DFT results

Within RPBE, Si dangling-bond defect of the Si_2O≡Si type near the interface of HfO2 on Si(001) (0.4 Å into the Si from interface 1, the upper (001) face of Si against HfO2, total charge 0, reaction: Si-H + H2O → Si-OH + H2) (remark: one path at one site in one model; the reactants have a lower arrangement; the start differs between HSE06 and r2SCAN; not checked against measurements) is found to have a reaction energy (negative = exothermic) of -0.95 eV.
a regular Hf-O bond near the interface of HfO2/nitrided SiO2 on Si(001) (1.1 Å into the amorphous SiO2 from interface 2, the first interface of SiO2 with HfO2, total charge 0, reaction: Hf-O + HF → Hf-F + H-O) was studied in r²SCAN (remark: one path at one site in one model; may include a change elsewhere in the stack; the end is hardly a minimum; not checked against measurements), where its reaction energy (negative = exothermic) equals 1.70 eV.
a near-interface O vacancy in the nitrided SiO2/4H-SiC system on the polar (0001) and (000-1) faces (0.4 Å into the amorphous SiO2 from interface 1, the Si face, (0001), of 4H-SiC against nitrided SiO2, total charge 0, reaction: Si-Si + NH3 → Si-NH2 + H-Si) was studied in HSE (remark: one path at one site in one model; an end point may not be fully relaxed; may include a change elsewhere in the stack; the path dips below its start; not checked against measurements), where its reaction energy (negative = exothermic) equals -0.63 eV.
Within HISS, an O vacancy near the interface of amorphous Y2O3 on amorphous SiO2 (1.3 Å into the amorphous Y2O3 from interface 1, total charge 0, reaction: among the atoms of the O vacancy + H2, a step that breaks Y-O, Y-H, Y-O and Y-H and forms Y-H, Y-O, Y-H and Y-H) (remark: one path at one site in one model; an end point may not be fully relaxed; the path dips below its end; not checked against measurements) is found to have a reaction energy (negative = exothermic) of 0.19 eV.